Crystal, Symmetry, Functional, Remark, Result, experiment
Sn3NiLa3Ge2, "P-62m, no. 189", DFT-r2SCAN, -, reflectance at 450 nm 55 %; reflectance at 550 nm 53 %; reflectance at 633 nm 57 %; reflectance at 650 nm 56 %, -
Ti4MoGa3, I4/mmm, DFT-r2SCAN, "metallic, and in good metals electrons carry most of the heat", K/μ 2.83; longitudinal sound velocity 5.64 km/s; transverse wave speed cT 2.76 km/s; mean acoustic wave velocity 3.10 km/s; Debye temperature θD 370 K; glass limit of κ_lat 1.0 W m-1 K-1, -
LaBr2F, "P63/mmc, no. 194", r2SCAN+rVV10, -, average La Bader charge 2.16 e; average Br Bader charge -0.67 e; average F Bader charge -0.82 e, -
Sm2NdK3Te6, "C2/m, no. 12", r2SCAN+rVV10, 4f levels left out, E above hull 0.0 meV atom⁻¹; density 5.06 g/cm^3; ΔEf with SOC -1.659 eV atom⁻¹, -
Ce2TaNbN6, P21/c, DFT-r2SCAN, -, E above hull 38 meV atom⁻¹; cohesive energy Ec 6.58 eV atom⁻¹; density 8.37 g/cm^3; ΔEf with SOC -1.478 eV atom⁻¹, -
Sn2Co2YLaC, "Cm, no. 8", DFT-r2SCAN, -, average Bader volume of La 22.0 Å³; average Bader volume of Y 16.6 Å³; average Bader volume of Co 16.2 Å³; average Bader volume of Sn 26.6 Å³; average Bader volume of C 13.3 Å³, -
HfAg3F9, "Cc, no. 9", DFT-r2SCAN, -, cell volume per atom 13.8 Å³ per atom, -
8H-ZnS, P63mc, DFT-r2SCAN, -, in-plane (ab) hole effective mass 1.1 mₑ; hole eff. mass (c direction) 1.3 mₑ, "ZnS (hexagonal): hole mass = 1.4 m_e (along c, heavy hole); ZnS (α, P63mc): hole mass = 0.5 m_e (in the basal plane)"